Calculated properties

We ran r2SCAN+U ΔSCF, scaled to measurement on Y7H2O7F5 in P-1 (site: Y5) and found that its energy of Ce³⁺'s lowest 4f-5d absorption is 2.74 eV.